Computed values

CrAlF6 (R-3, rhombohedral), (11-20) surface, 7.4 Å slab / DFT (LDA) (remark: doubtful: it includes the strain energy of another functional's geometry) / γ_surf 1.15 J m⁻²
CsZnInCl6 (P312, trigonal), (11-20) surface, 6.5 Å slab / PET-OMat-S (machine-learned potential) / γ_surf 0.02 J m⁻²
MgSc5Ir4 (P4/mmm), (110) surface, 8.9 Å film / DFT-HSE06 (remark: doubtful: it includes the strain energy of another functional's geometry) / γ_surf 1.78 J m⁻²
Ru3Ir (Imm2), (100) surface, 5.4 Å film / PET-OMAD-S (machine-learned potential) / γ_surf 3.67 J m⁻²
Hg2ZnSe3 (P3m1, trigonal), (11-20) surface, 4.2 Å slab / PET-MAD-S 1.6 (machine-learned potential) / γ_surf 0.21 J m⁻²
Pd7Ni5 (C2/m, monoclinic), (100) surface, 16.3 Å slab / DFT-PBEsol / γ_surf 1.96 J m⁻²
Ti3Nb2C2N3 (I4/mmm, tetragonal), (110) surface, 8.6 Å slab / DFT-HSE06 (remark: doubtful: it includes the strain energy of another functional's geometry) / γ_surf 1.46 J m⁻²
Ca2YZn3 (P4/mmm, tetragonal), (110) surface, 5.0 Å slab / PET-OMAD-S (machine-learned potential) / γ_surf 0.75 J m⁻²
VPt4Pd2 (C2/m, monoclinic), (110) surface, 3.5 Å slab / DFT-r2SCAN / γ_surf 2.00 J m⁻²
Mg6AgAl (I4/mmm, tetragonal), (100) surface, 11.2 Å slab / MACE-MPA-0 (machine-learned potential) / γ_surf 0.70 J m⁻²
V7Co6 (R-3m, rhombohedral), (10-11) surface, 11.9 Å slab / DFT-r2SCAN / γ_surf 3.27 J m⁻²
SnHgS2 (P-3m1, trigonal), (11-20) surface, 10.9 Å slab / PET-OMAD-S (machine-learned potential) / γ_surf 0.35 J m⁻²
La3Au2Si4 (C2/m, monoclinic), (110) surface, 7.9 Å slab / DFT-PBEsol / γ_surf 1.24 J m⁻²
CrB4 (Pnnm, orthorhombic), (001) surface, 4.2 Å slab / DFT-HSE06 (remark: doubtful: it includes the strain energy of another functional's geometry) / γ_surf 3.10 J m⁻²
CdSnBi2 (I-42d, tetragonal), (110) surface, 7.1 Å slab / r2SCAN+SOC (remark: doubtful: it includes the strain energy of another functional's geometry) / γ_surf 0.33 J m⁻²
AgCu2 (P3112, trigonal), (0001) surface, 13.0 Å slab / DFT-HSE06 (remark: doubtful: it includes the strain energy of another functional's geometry) / γ_surf 1.01 J m⁻²
CdHg4STe4 (Imm2), (100) surface, 9.0 Å film / Stillinger-Weber (force field) / γ_surf 0.48 J m⁻²
BaCaPt (P4/nmm, tetragonal), (100) surface, 11.8 Å slab / r2SCAN+rVV10 / γ_surf 0.56 J m⁻²
Hf3Zr3GaSb2 (P-62m, hexagonal), (10-10) surface, 13.0 Å slab / DFT-r2SCAN / γ_surf 1.76 J m⁻²
ScHfIr2 (P4/mmm, tetragonal), (110) surface, 4.4 Å slab / DFT-HSE06 (remark: doubtful: it includes the strain energy of another functional's geometry) / γ_surf 1.94 J m⁻²
Ti2In (Cmcm, orthorhombic), (001) surface, 12.0 Å slab / DFT-r2SCAN / γ_surf 1.79 J m⁻²
VSiSb (P4/nmm, tetragonal), (100) surface, 3.5 Å slab / r2SCAN+SOC / γ_surf 1.28 J m⁻²
Ti2CuAl3 (P63/mmc, hexagonal), (10-10) surface, 13.3 Å slab / PET-OMat-S (machine-learned potential) / γ_surf 1.60 J m⁻²
Y3Ge2 (P4/mbm, tetragonal), (101) surface, 7.3 Å slab / r2SCAN+SOC (remark: doubtful: it includes the strain energy of another functional's geometry) / γ_surf 1.44 J m⁻²